Calculated properties

| Crystal | Symmetry | Method | Remark | Result |
|---|---|---|---|---|
| Ba2SrF6 | Immm, no. 71 | r2SCAN | - | me* 0.53 m₀ |
| Sb2AsSe2 | C2/m, no. 12 | r2SCAN+rVV10 | - | K0 32 GPa |
| Y6CoTe2 | Amm2 | r2SCAN+rVV10 | metallic, and in good metals electrons carry most of the heat | Pugh's ratio B/G 1.69; longitudinal acoustic velocity 4.24 km s⁻¹; transverse elastic wave velocity vt 2.44 km s⁻¹; Debye sound velocity vD 2.71 km s⁻¹; Debye characteristic temperature 270 K; lower limit of lattice thermal conductivity 0.57 W/m-K |
| Ba2AgBiO6 | Fm-3m, no. 225 | r2SCAN | - | ⟨ε2^inter⟩ (800–2500 nm) 15 |